| compound | symmetry | system | functional | result |
|---|---|---|---|---|
| cubic SrCa4La3 | Im-3m | - | PET-OMAD-S (machine-learned potential) | ΔH_f 0.2 eV per atom |
| MnFePdSi | F-43m | (110) surface, 4.1 Å film | PW91 | magnetic moment per atom 1.3 μB/atom |
| monoclinic FeCoNi | C2/m | - | DFT-LDA | highest spin moment of any atom 1.607 μ_B |
| VSn2MoO8 | Imm2 | - | PET-OMat-S (machine-learned potential) | cell volume per atom 12 Å³ per atom |